HSE06-D3(BJ)//r²SCAN+rVV10 gives methoxo(methyl)bis(methylcyclopentadienyl)hafnium adsorbed on HfO$_{2}$ (amorphous, 6.7 surface F per nm²) (1.19 nm² supercell) (remark: not checked against measurements; one patch of a glass that a learned potential made; the slab has a lower form) a molecular ΔE$_{ads}$ (negative for binding) of -2.20 eV.
optB88-vdW//r²SCAN+rVV10 gives MoO2Cl2 adsorbed on a full inhibitor layer of butylsilane (bound by SiH3(nBu) → SiC4H11* + ½ H2; 5.6 per nm²) on pristine (100) surface of TiN (1.78 nm² supercell) (remark: not checked against measurements; it binds more strongly between the inhibitors) a molecular ΔE$_{ads}$ (negative for binding) of -0.38 eV.